At the DFT (PBEsol) level, Pb2GeSi3C6 [P31m] shows an average electron effective mass of 0.41 mₑ.

At the DFT (PBEsol) level, Ga6AsN5 [P31m] shows an average electron effective mass of 0.13 mₑ.

At the DFT (PBEsol) level, Sn3CSi8 [Cm] (remark: doubtful: the gap is so narrow that the bands may be inverted) shows an average electron effective mass of 0.27 mₑ.

At the DFT (PBEsol) level, Ga2YInAl2N6 [Cm] shows an average electron effective mass of 0.35 mₑ.

According to r2SCAN meta-GGA, ordered Cd0.25Hg0.25Mg0.125Zn0.375Se [Cm] has an average electron effective mass of 0.09 mₑ.

At the r2SCAN meta-GGA level, In3P2As [Imm2] shows an average electron effective mass of 0.05 mₑ.

At the PBE+D3(BJ) level, WSSe [R3m] shows an average electron effective mass of 0.52 mₑ.

According to r2SCAN meta-GGA, ordered ZrMo0.5W0.5O5 [Cm] (remark: doubtful) has an average electron effective mass of 1.12 mₑ.